DFT results

Within DFT-PBEsol, AlFe4GeO8 (F-43m) is found to have a net magnetization of 1.21 μB/atom. NiBaF4 (Cmc21) was studied in TPSS, where its net magnetization equals 0.33 μB/atom. The (010) surface plane of TiTaO4 (Cmmm) (10.2 Å thick film) was studied in DFT-PBE, where its net magnetization equals 0.13 μB/atom. Within DFT-PBEsol, CrTi2N3 (Immm) is found to have a net magnetization of 0.33 μB/atom. Within WC, the (110) surface plane of L10 FeNi (P4/mmm) (10.5 Å thick film) is found to have a net magnetization of 1.67 μB/atom. NiVSi (F-43m) was studied in optB88-vdW, where its net magnetization equals 0.31 μB/atom. Measurements on FeCrCoO4 (spinel, Fd-3m) find a saturation moment per atom of 0.143 μB. Within DFT-PBE, FeCrCoO4 (Imma) (remark: not the ground state) is found to have a net magnetization of 1.00 μB/atom. Within DFT-PBEsol, a (001)-oriented slab of PdCo (thickness ≈ 9 Å, indexed as {311} in the underlying cubic cell) is found to have a net magnetization of 1.13 μB/atom. Within PW91, an isolated sheet of CrTa3Se8 is found to have a net magnetization of 0.13 μB/atom. The (110) surface plane of CoMoTa2 (Fm-3m) (6.6 Å thick film) was studied in DFT-PBE, where its net magnetization equals 0.09 μB/atom. HgMnCs2F6 (Fm-3m) was studied in PBEsol+U, where its net magnetization equals 0.30 μB/atom. An isolated sheet of SnVSe4 (P2/m) (2 ML) was studied in PBE+D3(BJ), where its net magnetization equals 0.16 μB/atom.